DFT results

At the ωB97X-D3(BJ) level, the gas-phase protolysis Ru(C2H5)Cp(CO)2 + PH3 → Ru(PH2)Cp(CO)2 + C2H6 shows a Ru-C distance (reacting bond in the first reactant) of 2.13 Å, a Ru-C Mayer bond order (reacting bond in the first reactant) of 0.91, a Hirshfeld charge on the Ru in the first reactant of 0.33 e, a H-P distance (reacting bond in the second reactant) of 1.42 Å and a H-P Mayer bond order (reacting bond in the second reactant) of 0.98.

According to ωB97X-D3(BJ), the product complex of the gas-phase protolysis Ru(dmpd)2 + N2H4 → Ru(NH2NH)(dmpd) + Hdmpd (singlet; Hdmpd: 2,4-dimethyl-1,3-pentadiene, dmpd: 2,4-dimethylpentadienyl) has a Ru-C distance (bond that the reaction breaks) of 2.16 Å, a Ru-C Mayer bond order (bond that the reaction breaks) of 2.27, a H-N distance (bond that the reaction breaks) of 2.07 Å, a H-N Mayer bond order (bond that the reaction breaks) of 0.00, a Ru-N distance (bond that the reaction forms) of 2.10 Å and a Ru-N Mayer bond order (bond that the reaction forms) of 0.85.